DFT results

compound, space group, functional, remark, result
orthorhombic calcium orthostannate (010)/hexagonal tungsten diselenide (0001) heterointerface, -, r²SCAN+rVV10 with HSE06 band edges, -, band offset VBM(Ca2SnO4) − VBM(WSe2) -1.29 eV; band offset CBM(Ca2SnO4) − CBM(WSe2) 1.77 eV
iron(110) on top of potassium bromide (110), -, r²SCAN+rVV10, this method failed a lab check: a work of adhesion's change between two substrates, interfacial cleavage energy 0.610 J m-2; work of adhesion (lesser of the work of separation and twice the metal surface energy) 0.613 J m-2; contact angle θ 142 deg
monolayer platinum disulfide stacked on monolayer zirconium trisulfide, -, r²SCAN+rVV10 with HSE06 band edges, -, band offset CBM(PtS2) − CBM(ZrS3) 0.364 eV
rhombohedral KYS2(10-14)/half-Heusler lithium zinc phosphide (110) heterointerface, -, r²SCAN+rVV10 with HSE06 band edges, -, band offset VBM(KYS2) − VBM(LiZnP) -1.62 eV; band offset CBM(KYS2) − CBM(LiZnP) -0.217 eV
2L-NiI2, -, r²SCAN+rVV10, this method failed a lab check: normal stiffness, interfacial normal stiffness 40.1 GPa/nm
hexagonal holmium(0001)/tetragonal CdZnTe2(112) [zincblende (110)] interface, -, r²SCAN+rVV10, this method failed a lab check: work of separation, work of separation (WoS) 1.90 J m-2
Co4Rh4Si, I4/mmm, r²SCAN, -, atomic volume 12.6 Å³ per atom
monolayer PtTeS stacked on monolayer hafnium diselenide, -, r²SCAN+rVV10 with HSE06 band edges, this method failed a lab check: barrier for holes, band offset VBM(HfSe2) − VBM(PtTeS) 0.541 eV